At the PBEsol+SOC level, trigonal U₄ReOsAl₆ (P3̄m1) shows a magnetization M of 0.56 μB per atom.
At the r2SCAN level, V2CoRu (P4/mmm) shows a magnetization M of 0.68 μB per atom.
At the LDA level, tetragonal Fe₃Co₂ (I4/mmm) shows a magnetization M of 2.22 μB per atom.
According to r2SCAN, a (112̄0)-cut slab of FePt₂Au (about 8 Å thick, with silver in place of the outermost gold) has a magnetization M of 1.00 μB per atom.
At the PBEsol+SOC level, the (001) face of cubic AmP (Fm3̄m) (11.3 Å thin film) shows a magnetization M of 2.82 μB per atom.
At the PBEsol level, the (100) surface of EuAu2Ge2 (I4/mmm) (6.6 Å film) shows a magnetization M of 1.39 μB per atom.
According to LDA (VWN), tetragonal V₂Ru₄GaSi (P4₂/mmc) has a magnetization M of 0.00 μB per atom.
At the HISS level, the (100) face of monoclinic CoNi₄Cu₅ (C2/m) (12.4 Å thin film) shows a magnetization M of 0.54 μB per atom.